amorphous InGaZnO₄, H atom (neighbours Zn at 1.67 Å (which has 4 O), In at 1.91 Å (5 O); nearest O at 2.31 and 2.31 Å) with the most spin in its sphere at interstitial H (charge 0; as H on metal; nearest metals Zn at 1.7 Å, In at 1.9 Å, Ga at 2.8 Å, Zn at 2.8 Å and In at 2.9 Å) by LAK on r2SCAN geometries (remark: a learned potential made the glass; the structure isn't a minimum in HSE06; this form is never the stable one in HSE06) => ¹H isotropic hyperfine coupling constant 575 MHz, ¹H HFCC (smallest-magnitude principal component) 573 MHz, ¹H hyperfine coupling tensor principal component (intermediate in magnitude) 574 MHz, largest-magnitude eigenvalue of the ¹H hyperfine matrix 578 MHz